Calculated properties

## GePt₂ (P6₃/mmc), on the lattice of Ni2Ge
r2SCAN+rVV10 results
DOS within ~0.2 eV of EF: 0.343 states/eV per atom

## ordered In₀.₄Al₀.₆N (R3m), +2% biaxial strain in the (0001) plane
r2SCAN+D3(BJ) results
mean atomic volume: 12.7 Å3/atom

## HgPb₂SeTe₂ (Imm2)
PET-OMat-S (machine-learned potential) results
mean atomic volume: 31.5 Å3/atom

## Ca₂SnTe₃ (Immm)
LDA results
conduction-band effective mass: 0.12 m₀

## As₄Hf₃Ir₄Zr (P4̄3m)
BEEF-vdW results
arithmetic mean of the Voigt and Reuss shear moduli: 56.08 GPa
E_Hill: 150.1 GPa
highest Γ-point phonon frequency of the simulation cell: 228.0 cm-1
energy of mixing ΔE_mix (reference states: ZrIrAs and HfIrAs, both in space group F4̄3m): -0.416 meV/atom
polycrystalline Poisson's ratio ν (Hill average): 0.339
vL (polycrystal): 4.360 km s⁻¹

## CoW₃ (Pm3̄n)
LDA results
magnetic moment: 0.23 μB per atom

## Al₂SrTe₄ (I422), -2.25% biaxial strain in the (001) plane, other dimensions held
PBEsol results
calculated energy band gap: 1.31 eV

## YbPtSb (F-43m)
optB86b-vdW results
DOS within ~0.4 eV of EF: 0.670 states/eV per atom

## BeLi₂S₄Sn (I4̄)
r2SCAN results
heat of formation: -1.12 eV atom⁻¹

## GaIn₃Mg₂O₈ (R3̄m), -1.2% biaxial strain in the (11-20) plane
r2SCAN results
low-frequency dielectric constant: 9.3

## AuCu₃F₈ (C2/m)
rVV10 results
remark: not the ground state
highest Γ-point phonon frequency of the simulation cell: 498.6 cm-1
maximum spin magnetic moment on a single atom: 0.703 Bohr magnetons
energy of mixing ΔE_mix (reference states: AuF₂ and CuF₂, both in space group Cmce): 2.984 meV/atom

## Ca₃MgN₄Rh₄ (I4/mmm)
SevenNet-l3i5 (machine-learned potential) results
mean atomic volume: 15.2 Å3/atom

## CaGa₃LiRu (R3m), +0.75% biaxial strain in the (0001) plane
HSE06 results
DOS within ~0.2 eV of EF: 0.469 states/eV per atom
strain energy per atom: 0.924 meV/atom
average in-plane normal stress (+ tensile, − compressive): 1.049 GPa

## NbTiMo2 (Imm2)
PET-OMAD-S (machine-learned potential) results
heat of formation: -0.13 eV atom⁻¹

## AuCu₂Ir₆Ta₃ (Immm)
r2SCAN+SOC results
remark: doubtful: it includes the strain energy of another functional's geometry
energy of mixing ΔE_mix (reference states: TaIr₂Cu and TaIr₂Au, both in space group I4/mmm): 2.474 meV/atom

## SnTe₃ (P4/mmm)
PBEsol results
mean atomic volume: 31.2 Å3/atom

## Ag₂CaGeS₄ (I222), -0.75% uniaxial strain along [100]
evGW0@r2SCAN results
calculated energy band gap: 1.59 eV

## Au₂Cs₃KP₂ (Pm)
r2SCAN+D3(BJ)-ATM results
conduction-band effective mass: 0.40 m₀

## C₄GeSi₄Sn (I4̄)
PBEsol results
remark: doubtful
directionally averaged hole effective mass (harmonic mean): 0.678 m₀

## Au₃In₂Sc₂ (R3̄m)
HSE12s results
calculated energy band gap: 0.00 eV

## ordered Si₀.₇₅Ge₀.₂₅O₂ (P2)
DD-RSH-CAM results
calculated energy band gap: 8.44 eV

## cubic spinel In₂O₄Zn
r2SCAN+D4 results
heat of formation: -1.80 eV atom⁻¹

## AlLuO₆Y₂ (R3̄), -2% biaxial strain in the (10-10) plane
r2SCAN results
frequency of the lowest Γ-point optical mode (negative values denote imaginary frequencies): 135.0 cm-1
average high-frequency dielectric constant: 4.037
n∞ (orientational average): 2.009

## ordered Na₁.₂₅Li₀.₇₅S (Pm)
HSE06 results
D_calc: 1.931 g cm⁻³
mean nearest-neighbour (NN) spacing: 2.564 Å
cell parameter a: 6.838 Å
length of lattice vector b: 4.155 Å
lattice constant c: 8.023 Å
interaxial angle β in the conventional cell: 95.26 °